compound & symmetry & method & remark & formation energy [eV atom⁻¹] \\
\hline
Sn$_{3}$Au$_{6}$In$_{2}$Sr$_{4}$Ge$_{5}$ & Fmm2 & r2SCAN+SOC & doubtful: it includes the strain energy of another functional's geometry & -0.52 \\